Calculated properties

- ordered Sc0.25Al0.75N (Cm, No. 8): r2SCAN formation energy -1.62 eV per atom
- ZrPdSb (zirconium palladium antimonide) (Pnma, No. 62): r2SCAN spin polarisation of the current, negative for the minority spin 0.00 %, lowest plasma frequency of any direction 2.01 eV, highest plasma frequency of any direction 2.87 eV, resistivity times mean free path 28.3 10⁻¹⁶ Ω m², resistivity times mean free path, along the best axis 21.5 10⁻¹⁶ Ω m², resistivity times mean free path, along the worst axis 39.5 10⁻¹⁶ Ω m²